Compound; Method; Mean density of states in a window of roughly ±0.2 eV centred on E_F [states/eV per atom]
C15 MgCu2; PBEsol; 0.411